Computed values

Formula, Symmetry, Theory, Net moment [μB per atom]
orthorhombic Cr₂OCl₂, Fddd, r2SCAN+U, 0.00